First-principles data

Crystal  Symmetry  Case  Method  Remark  Result
Cu2TiY  P4/mmm  -  HSE06  doubtful  volume 18 Å³/atom
VAu5  P2/m  +1.5% biaxial strain in the (001) plane, other dimensions held  PBEsol+DMFT  -  calculated band gap 0.0 eV
PbSn2Ca3Te6  C2/m  ε_biax = +1% in the (001) plane, all other strains zero  r2SCAN  without LO-TO splitting  top optical phonon 159 cm-1
AuSbS2  Cm  -  rSCAN  doubtful: it includes the strain energy of another functional's geometry  energy of formation 0.0 eV/atom
Pb4GeSn3  Amm2  -  TASK  -  density of states within about 0.2 eV of the Fermi level 0.140 states/eV per atom
TaCuCo4  F-43m  -  r2SCAN  -  energy of formation 0.0 eV/atom
PbSi5C6  Pmm2  -  LDA  without LO-TO splitting  top optical phonon 891 cm-1
Be4Se3O  P-43m  +2% [110] uniaxial strain, lateral dimensions fixed  r2SCAN  -  energy relative to the unstrained cell 3.380 meV/atom; uniaxial stress, positive in tension 3.738 GPa